{"compound": "GeCl4 + SiH4 → GeCl3SiH3 + HCl silylation transition state in the gas phase", "system": "singlet path", "method": "ωB97X-D3(BJ)", "imaginary frequency ν‡ (absolute value) [cm-1]": 1090, "Ge···H separation in the additional bonding contact between the reactants [Å]": 1.75, "MBO of the extra Ge–H bond between the two reactants": 0.25, "Cl···Si separation in the additional bonding contact between the reactants [Å]": 3.44, "MBO of the extra Cl–Si bond between the two reactants": 0.12, "Hirshfeld charge of the first reactant fragment [e]": -0.20}
{"compound": "dissociative electron attachment to gas-phase Zr(O)H2 yielding H⁻ and Zr(O)H", "method": "CCSD(T)//ωB97X-D3(BJ)", "remark": "not checked against measurements; some of this molecule's thresholds have a large triples correction", "minimum energy thermochemically required for the reaction at 0 K [eV]": 2.27}
{"compound": "initially clean monoclinic HfO2(-111) with 1.5 HF per nm² adsorbed", "system": "reaction HF(g) → HF(surface, split or whole), 1.31 nm² cell", "method": "RPBE//r²SCAN+rVV10", "remark": "not checked against measurements", "mean energy change of the reaction on going from zero to this coverage [eV]": -1.44, "mean ΔE_rxn from 0.8 nm⁻² up to this coverage [eV]": -1.48}
{"compound": "tetragonal hafnium orthosilicate (HfSiO4)", "space_group": "I4_1/amd", "system": "In incorporated on the Hf sublattice (In(Hf)), in the growth that favours it most, with chemical potentials relative to the elements of -2.98 eV for In and -9.33 eV for Hf", "method": "r²SCAN with HSE06 band edges", "remark": "not checked against measurements", "ΔE_f(q = +1) with the Fermi energy at the VBM [eV]": 2.73, "ΔE_f(q = -1) with the Fermi energy at the VBM [eV]": 3.43, "E_form (E_F at midgap) [eV]": -0.19}
{"compound": "a-InGaZnO4 obtained at a quenching rate of 3 K ps⁻¹", "system": "Ga atom (bonded to 4 O at 1.79 to 1.89 Å), defect-free, quenched sample 4", "method": "r2SCAN", "remark": "such values missed their lab check; a learned potential made the glass", "⁷¹Ga C_Q [MHz]": -14.8, "quadrupole asymmetry parameter η": 0.39}
{"compound": "amorphous InGaZnO_x (In/Ga/Zn molar ratio 4/2/3)", "system": "Zn atom (with a share of the trapped electrons; neighbours O at 1.93, 2.00 and 2.08 Å; nearest metal In at 2.52 Å; 1.8 Å from the defect) at an O vacancy holding one H (charge -1; as H on metal; the missing O was bonded to 1 In, 1 Ga and 1 Zn; nearest metals Zn at 1.8 Å, In at 1.8 Å, In at 2.8 Å, In at 2.9 Å and Ga at 3.1 Å)", "method": "r2SCAN", "remark": "not checked against measurements; a learned potential made the glass; metals trap two of the electrons, and in HSE06 such forms are almost never as stable as charge +1; without the cell's charged background, about 0.2 eV higher per unit of positive charge; with the core hole its sign may differ", "initial-state Zn 1s binding energy relative to the average for zinc in the defect-free film [eV]": 0.27, "Zn 1s binding energy shift in the initial-state approximation, relative to the same atom without the defect [eV]": 0.44}
{"compound": "gas-phase dissociative electron attachment e⁻ + InMeBr2 → InBr2 + CH3⁻", "method": "r²SCAN-D4//ωB97X-D3(BJ)", "remark": "not checked against measurements", "minimum energy thermochemically required for the reaction at 0 K [eV]": 2.46}
{"compound": "pristine Cu(111) against AlN(0001) whose top-layer Al atoms carry NH2 (75%) or NH3 (25%)", "system": "initial uptake of (cyclopentadienyl)trimethoxohafnium with no inhibitor, precursor at 10 Pa", "method": "transition-state theory on r²SCAN+rVV10 (no better than guessing on published processes)", "remark": "this method missed its lab check on sticking probabilities; first steps on ideal surfaces, not a film's selectivity; the limits are for a further step that takes 1 s or no time; this approach missed its lab check on selectivity; uptake on AlN may be too low", "lower bound on the uptake rate on Cu(111) relative to that on AlN at 150 °C, as log10": 13.5, "lower bound on the uptake rate on Cu(111) relative to that on AlN at 250 °C, as log10": 8.9, "lower bound on the uptake rate on Cu(111) relative to that on AlN at 350 °C, as log10": 6.7, "maximum log10 ratio of uptake rates, Cu(111) over AlN, at 150 °C (upper bound)": 15.0, "maximum log10 ratio of uptake rates, Cu(111) over AlN, at 250 °C (upper bound)": 12.7, "maximum log10 ratio of uptake rates, Cu(111) over AlN, at 350 °C (upper bound)": 10.9}
{"compound": "clean α-Al2O3(0001)", "system": "C atom (bonded to 3 H and N; one of 4 alike) of intact adsorbed Zr(NEtMe)4, coverage 0.73 per nm²", "method": "r²SCAN ΔSCF on r²SCAN+rVV10 geometries", "remark": "its lab check passed, but had no case like this", "C 1s binding energy (referenced to the vacuum level of the adsorbate-free surface, calibrated to one measured line) [eV]": 290.49}
{"compound": "antipolar orthorhombic Pbca Hf0.5Zr0.5O2 with an aluminum cation fraction of 6.25% and a compensating oxygen-vacancy concentration of 1.56% of O sites", "system": "clamped to the polar phase's (111) plane at +3% biaxial strain, in its own lowest orientation, one quasi-random Hf15Zr15Al2O63 cell", "method": "HSE06 on r²SCAN+rVV10 geometries", "remark": "not checked against measurements", "theoretical band-gap energy (counting any defect levels) [eV]": 5.41}
{"compound": "cleavage of adsorbed Zn(C2H5)(hfac) into surface-bound Zn(C2H5) and hexafluoroacetylacetonate fragments on Rh(111)", "system": "hfac: hexafluoroacetylacetonate", "method": "harmonic transition-state theory on RPBE//rev-vdW-DF2", "log₁₀(k_−1/s⁻¹), reverse step, per site with θ = 1 for each reacting adsorbate, T = 300 °C": 10.2, "log10 of the reactive sticking probability at 300 °C": -8.0}
{"compound": "bare Cu(111)", "system": "reaction [C5H4N]* + Hf(NMe2)4 → NMe2* + [C5H4N]Hf(NMe2)3* (Hf(NMe2)4 = tetrakis(dimethylamido)hafnium) at a full inhibitor layer of pyridine (bound by pyridine → C5H4N* + ½ H2; 4.7 per nm²), less one molecule per cell,, 1.48 nm² cell, gas at 10 Pa", "method": "transition-state theory on r²SCAN+rVV10", "remark": "not checked against measurements; from a constrained structure, not a true saddle; with estimated vibrations", "log₁₀ of the Arrhenius prefactor for the surface reaction starting from the adsorbed state, in s⁻¹, at 250 °C": 9.9, "log10 of the first-order rate constant for reaction of the adsorbed species, in s⁻¹, at 250 °C": -12.0}
{"compound": "rock-salt MgO with 1 Be for Mg in 16 formula units", "system": "(001) film at -2% biaxial strain, space group Cm", "method": "HSE06 on r²SCAN+rVV10 geometries", "remark": "not checked against measurements", "theoretical band-gap energy [eV]": 6.79}
{"compound": "unsupported ultrathin film of rutile-phase TiO2 (P42/mnm) consisting of 6 cation planes parallel to (101)", "system": "2×1 cell, with 2 NH3 taken up on each face per 50 Å² cell", "method": "one-shot HSE06 on r²SCAN+rVV10 orbitals and geometries", "remark": "not checked against measurements; sensitive to the arrangement of H", "IP − IP_bare (each from the bulk valence band edge and averaged over both faces) [eV]": -2.27}
{"compound": "gas-phase dissociation BH2(NHtBu) → BH(NHtBu) + H", "method": "B2GP-PLYP-D3(BJ)//ωB97X-D3(BJ)", "remark": "not checked against measurements", "bond dissociation energy at 0 K [eV]": 4.41}
{"compound": "neutral Ni atom interacting with a neutral Ru atom in vacuum", "system": "lowest electronic state found, the interaction energy over the bare nuclei's repulsion", "method": "scalar-relativistic r²SCAN", "remark": "not checked against measurements", "V(r)/[Z₁Z₂e²/(4πε₀r)] at a separation of 0.3 Å": 0.133, "V(r)/[Z₁Z₂e²/(4πε₀r)] at a separation of 0.35 Å": 0.105, "V(r)/[Z₁Z₂e²/(4πε₀r)] at a separation of 0.4 Å": 0.0828, "V(r)/[Z₁Z₂e²/(4πε₀r)] at a separation of 0.45 Å": 0.0664, "V(r)/[Z₁Z₂e²/(4πε₀r)] at a separation of 0.5 Å": 0.0542, "V(r)/[Z₁Z₂e²/(4πε₀r)] at a separation of 0.6 Å": 0.0346}